Within r2SCAN, tetragonal Hf-Pd-Cu compound HfPd2Cu (110) [P4/mmm] (4.7 Å film) (remark: doubtful) is found to have a work function of 4.15 eV.
Within TASK, monoclinic Mg-Pt compound Mg3Pt7 (100) [C2/m] (20.8 Å film) is found to have a work function of 3.61 eV.
Within HLE17, a thin (100)-oriented layer of Ta-Ir-Ga compound TaIr2Ga (about 8 Å thick ({110} on the underlying tetragonal axes)) is found to have a work function of 5.30 eV.
Within HSE06, a thin (100)-oriented layer of SrB2C2 (about 8 Å thick ({110} on the underlying tetragonal axes), with Ga for the outermost B) is found to have a work function of 4.09 eV.
Within r2SCAN, monoclinic Pt-Au-In compound PtAu3In2 (100) [C2/m] (12.7 Å film) is found to have a work function of 4.53 eV.
The (010) surface of Ca3Mg2In3 [Immm] (12.3 Å film) was studied in r2SCAN, where its work function equals 3.32 eV.
Within HSE06, rhombohedral scandium oxide Sc3O (10-10) [R-3c] (4.8 Å film) is found to have a work function of 2.97 eV.
Within vdW-DF-cx, a thin (110)-oriented layer of Y-Ni-Zn compound Y2NiZn (about 10 Å thick, with Cu for the outermost Y) is found to have a work function of 3.58 eV.
The (100) surface of CdIn2GeAs4 [I-42m] (15.1 Å film) was studied in EV93, where its work function equals 3.48 eV.
Within r2SCAN+SOC, orthorhombic Ta-Pt compound TaPt2 (010) [Immm] (9.8 Å film) is found to have a work function of 4.79 eV.
Within vdW-DF-C09, a thin (110)-oriented layer of Ir-Zn-Al compound Ir2ZnAl (about 13 Å thick, with Cu for the outermost Ir) is found to have a work function of 4.63 eV.
tetragonal titanium niobium nitride Ti4NbN4 (100) [I4/m] (6.7 Å film) was studied in PBEsol, where its work function equals 3.02 eV.